At the ωB97M-V//ωB97X-D3(BJ) level, the reactant complex of the gas-phase protolysis ScCp3 + N2H4 → Sc(NH2NH)Cp2 + CpH (singlet) (remark: not checked against measurements) shows an enthalpy minus the summed enthalpies of the isolated reactants, all at 298 K of -65.9 kJ mol⁻¹.